* amorphous HfO2 with 6.7×10¹⁴ OH/cm², H2O adsorbed on a full inhibitor layer of aniline (bound by aniline + OH* → C6H6N* + H2O; 4.2 per nm²), 1.19 nm² supercell, gas pressure 10 Pa: transition-state theory on r2SCAN+rVV10 (remark: this method missed its lab check on layers' densities and losses; one patch of a glass that a learned potential made) log10 of the equilibrium fractional coverage by the intact molecule, ignoring reactions (250 °C) -2.4
* Ru(0001) surface covered by a quarter monolayer of oxygen on hcp sites in a (2×2) pattern, bis(ethylcyclopentadienyl)ruthenium adsorbed on a full inhibitor layer of (dimethylamino)trimethylsilane (bound by SiMe3(NMe2) → SiC3H9* + C2H6N*; 1.1 per nm²), less one molecule per cell,, 1.76 nm² supercell, gas pressure 10 Pa: transition-state theory on r2SCAN+rVV10 (remark: not checked against measurements; with estimated vibrations) log10 of the equilibrium fractional coverage by the intact molecule, ignoring reactions (250 °C) 0.0
* clean Cu(111), H2O adsorbed on a full inhibitor layer of isopropanol (bound by iPrOH → C3H7O* + ½ H2; 3.4 per nm²), 1.48 nm² supercell, gas pressure 10 Pa: transition-state theory on optB88-vdW//r2SCAN+rVV10 (remark: r2SCAN+rVV10 missed its lab check on layers' densities and losses) log10 of the equilibrium fractional coverage by the intact molecule, ignoring reactions (250 °C) -6.9
* amorphous Si3N4 with 4.3 NH2 and 4.3 NH per nm², Mo(C6H6)2 adsorbed on a full inhibitor layer of acetylacetone (enol) (bound by Hacac + NH2* → C5H7O2* + NH3; 3.4 per nm²), less one molecule per cell,, 1.16 nm² cell, gas at 10 Pa: transition-state theory on optB88-vdW//r2SCAN+rVV10 (remark: not checked against measurements; a structure isn't fully relaxed; one patch of a glass that a learned potential made; the slab has a lower form; with estimated vibrations) log10 of the equilibrium fractional coverage by the intact molecule, ignoring reactions (250 °C) -4.6
* bare W(110), tetrakis(dimethylamido)hafnium adsorbed on a full inhibitor layer of pentanenitrile (bound by BuCN → C5H8N* + ½ H2; 2.7 per nm²), less one molecule per cell,, 1.48 nm² cell, gas at 10 Pa: transition-state theory on rev-vdW-DF2//r2SCAN+rVV10 (remark: not checked against measurements; its electronic state is in doubt; with estimated vibrations) log10 of the equilibrium fractional coverage by the intact molecule, ignoring reactions (250 °C) -7.5
* adsorbate-free (111) surface of CoSi2 whose outermost trilayer is Si-Co-Si, MoCl5 adsorbed on a full inhibitor layer of (dimethylamino)trimethylsilane (bound by SiMe3(NMe2) → SiC5H14N* + H*; 2.7 per nm²), less one molecule per cell,, 1.10 nm² supercell, gas pressure 10 Pa: transition-state theory on r2SCAN+rVV10 (remark: not checked against measurements; the adsorbed precursor is ionized, so this holds only at about one per cell; with estimated vibrations) log10 of the equilibrium fractional coverage by the intact molecule, ignoring reactions (400 °C) -3.5
* amorphous Al2O3 with 7.2 OH per nm², MoCl5 adsorbed on a full inhibitor layer of benzoic acid (bound by PhCOOH + OH* → C7H5O2* + H2O; 4.5 per nm²), less one molecule per cell,, 1.11 nm² cell, gas at 10 Pa: transition-state theory on HSE06-D3(BJ)//r2SCAN+rVV10 (remark: not checked against measurements; one patch of a glass that a learned potential made; the slab has a lower form; with estimated vibrations) log10 of the equilibrium fractional coverage by the intact molecule, ignoring reactions (400 °C) -6.9
* Si(100)-(2×1), with one H on each dimer atom, carrying the product of Si-H* + MoCp2H2 → Si-MoH2(C5H5)* + CpH, H2 adsorbed, 1.18 nm² cell, gas at 10 Pa: transition-state theory on ωB97M-V//r2SCAN+rVV10 (remark: not checked against measurements; the precursor's own reaction is doubtful) log10 of the equilibrium fractional coverage by the intact molecule, ignoring reactions (250 °C) -6.4
* bare Co(0001), dichlorobis(cyclopentadienyl)hafnium adsorbed, 0.84 nm² cell, gas at 10 Pa: transition-state theory on r2SCAN+rVV10 (remark: crowded by its periodic images; the adsorbed molecule has a nearly broken bond) log10 of the equilibrium fractional coverage by the intact molecule, ignoring reactions (250 °C) 0.0
* α-cristobalite SiO2(101) with 4.9 Cl per nm², bis(cyclopentadienyl)ruthenium adsorbed, 1.63 nm² cell, gas at 10 Pa: transition-state theory on rev-vdW-DF2//r2SCAN+rVV10 (remark: not checked against measurements) log10 of the equilibrium fractional coverage by the intact molecule, ignoring reactions (250 °C) -9.1
* wurtzite-phase ZnO(0001) hydroxylated to a coverage of 5.6 bridge-bonded OH per nm², HfCl4 adsorbed on a full inhibitor layer of butanethiol (bound by BuSH + OH* → C4H9S* + H2O; 5.5 per nm²), less one molecule per cell,, 1.44 nm² supercell, gas pressure 10 Pa: transition-state theory on optB88-vdW//r2SCAN+rVV10 (remark: not checked against measurements; the polar slab has an unscreened field; with estimated vibrations) log10 of the equilibrium fractional coverage by the intact molecule, ignoring reactions (250 °C) -8.1
* bare TiN(100), MoO2Cl2 adsorbed on a full inhibitor layer of 1,3-diisopropylimidazol-2-ylidene (bound by IiPr → C9H15N2* + ½ H2; 1.7 per nm²), less one molecule per cell,, 1.78 nm² cell, gas at 10 Pa: transition-state theory on optB88-vdW//r2SCAN+rVV10 (remark: not checked against measurements; its electronic state is in doubt; with estimated vibrations) log10 of the equilibrium fractional coverage by the intact molecule, ignoring reactions (400 °C) 0.0
* hydroxylated m-ZrO2(-111), bridging OH coverage 4.5 nm⁻², (benzene)(1,3-cyclohexadiene)ruthenium adsorbed, 1.33 nm² supercell, gas pressure 10 Pa: transition-state theory on ωB97M-V//r2SCAN+rVV10 (remark: not checked against measurements) log10 of the equilibrium fractional coverage by the intact molecule, ignoring reactions (250 °C) -4.4
* amorphous MoO3 with 4.1 OH per nm² (a model of molybdenum's native oxide), carrying the product of O-H* + MoO2(acac)2 → O-MoO2(acac)* + Hacac, H2 adsorbed, 1.46 nm² supercell, gas pressure 10 Pa: transition-state theory on ωB97M-V//r2SCAN+rVV10 (remark: not checked against measurements; one patch of a glass that a learned potential made; the precursor's own reaction is doubtful) log10 of the equilibrium fractional coverage by the intact molecule, ignoring reactions (250 °C) -7.0
* clean Mo(110), H2 adsorbed on a full inhibitor layer of butanoic acid (bound by nPrCOOH → C4H7O* + O* + ½ H2; 3.9 per nm²), 1.54 nm² supercell, gas pressure 10 Pa: transition-state theory on optB88-vdW//r2SCAN+rVV10 (remark: r2SCAN+rVV10 missed its lab check on layers' densities and losses) log10 of the equilibrium fractional coverage by the intact molecule, ignoring reactions (250 °C) -12.4
* uncovered cubic TaN(100) in a distorted form, pentakis(dimethylamido)tantalum adsorbed on a full inhibitor layer of aniline (bound by aniline → C6H6N* + ½ H2; 3.9 per nm²), 1.54 nm² supercell, gas pressure 10 Pa: transition-state theory on r2SCAN+rVV10 (remark: not checked against measurements; its electronic state is in doubt; the ideal slab's distortion is peculiar to this cell; with estimated vibrations) log10 of the equilibrium fractional coverage by the intact molecule, ignoring reactions (250 °C) -9.7